Calculated properties

We ran r2SCAN on Eu2O2(CN2) (P-3m1, no. 164) and found that its mean Bader basin volume V_Bader of Eu is 15.7 Å³, its mean Bader basin volume V_Bader of C is 7.9 Å³, its mean Bader basin volume V_Bader of O is 13.9 Å³ and its mean Bader basin volume V_Bader of N is 18.1 Å³.

We ran r2SCAN+rVV10 on gamma-AlO(OH) (Cmc2_1, no. 36) and found that its mean Bader basin volume V_Bader of Al is 3.1 Å³, its mean Bader basin volume V_Bader of O is 13.5 Å³ and its mean Bader basin volume V_Bader of H is 1.4 Å³.

We ran r2SCAN on MnFeRh14 (P4/mmm, no. 123) and found that its mean Bader basin volume V_Bader of Mn is 9.8 Å³, its mean Bader basin volume V_Bader of Fe is 10.0 Å³ and its mean Bader basin volume V_Bader of Rh is 14.2 Å³.

When Li2MgPb (Fm-3m) is calculated with r2SCAN, the mean Bader basin volume V_Bader of Li is 3.8 Å³, the mean Bader basin volume V_Bader of Mg is 13.1 Å³ and the mean Bader basin volume V_Bader of Pb is 56.7 Å³.